First-principles data

AlGa₆InP₈ (space group Pm), -1.6% uniaxial strain along [010] by HSE06@PBE → calculated band gap 2.03 eV